Simulation summary

RPBE run on a C dangling bond (backed by three Si, a C adatom over a second-layer C) near the interface of SiO2 on the polar faces of 4H-SiC, 0.5 Å into the amorphous SiO2 from interface 1, the Si face, (0001), of 4H-SiC against SiO2, total charge 0, reaction: C• + HF → C-F + H (remark: one path at one site in one model; the released atom ends up bonded, not free; an end point may not be fully relaxed; the path dips below its start; not checked against measurements) finished: ΔEIS vs. DB⁰ + HF(g) = 0.13 eV
HISS run on a Si dangling bond (backed by three O) near the interface of nitrided SiO2 on Si0.75Ge0.25(110) strained to Si, 6.1 Å into the amorphous SiO2 from interface 1, total charge 0, reaction: Si• + HF → Si-F + H (remark: one path at one site in one model; the released atom ends up bonded, not free; the reactants have a lower arrangement; not checked against measurements) finished: ΔEIS vs. DB⁰ + HF(g) = -0.16 eV